Cd₃Zn₂Se₄Te (space group Cm), at 4 GPa by GLLB-SC → computed band gap 1.48 eV
TiZrSnSe6 (space group R3) by HSE06 → computed smallest direct gap 1.041 eV
TiTa₂V₃C₃ (space group P3m1) by HSE06 → volume 12.0 Å³/atom
CdO (space group I4/m), +3.6% uniaxial strain along [100], other dimensions held by HSE06 → computed smallest direct gap 1.547 eV, energy relative to the unstrained cell 9.067 meV/atom, uniaxial stress, positive in tension 4.157 GPa [experimental value: CdO (Fm-3m): smallest direct gap 2.22 eV (polycrystal, optical, degenerate n-type, annealed at 800 C, Burstein shifted, photocurrent spectroscopy)]